formula	system	method	remark	most-stable-site segregation energy, bulk Al3Sc same-site reference, negative when bound [eV]
interstitial F at the Σ11 (113)[1-10] symmetric tilt grain boundary in L12 Al3Sc	solute coverage 0.9 atoms/nm²	r2SCAN meta-GGA	not checked against measurements	-1.33